Simulation summary

## rhombohedral InSbS3 (space group R3m)
HSE06+D3 results
remark: with a line 70% as strong at 114 cm⁻¹
wavenumber of the most intense Raman band calculated with HSE06: 310 1/cm

## 2H-BaNiO3 (space group P63/mmc)
DFT-HSE06 results
remark: with a line 67% as strong at 463 cm⁻¹
wavenumber of the most intense Raman band calculated with HSE06: 667 1/cm

## CaMnNH (space group P21/m)
DFT-HSE06 results
wavenumber of the most intense Raman band calculated with HSE06: 436 1/cm
HSE06-calculated scattering efficiency S of the strongest Raman band above 50 cm⁻¹: 4301.5 10⁻⁹ per cm and steradian
total Raman dS/dΩ (HSE06, non-LO modes with ω > 50 cm⁻¹): 5523.3 10⁻⁹ per cm and steradian
fraction of the total integrated Raman intensity in the strongest peak (HSE06): 78 %
highest Γ-point phonon frequency without LO–TO splitting (HSE06): 1187 1/cm

## NiCl2 (space group P-3m1)
HSE06+D3 results
wavenumber of the most intense Raman band calculated with HSE06: 275 1/cm
HSE06-calculated scattering efficiency S of the strongest Raman band above 50 cm⁻¹: 168.8 10⁻⁹ per cm and steradian
total Raman dS/dΩ (HSE06, non-LO modes with ω > 50 cm⁻¹): 199.8 10⁻⁹ per cm and steradian
fraction of the total integrated Raman intensity in the strongest peak (HSE06): 84 %
highest Γ-point phonon frequency without LO–TO splitting (HSE06): 286 1/cm